Simulation summary

| formula | symmetry | system | method | minimum Y–Y separation [Å] |
|---|---|---|---|---|
| YMg7C8N16 | C2/m | middle dopant pair | r2SCAN | 4.279 |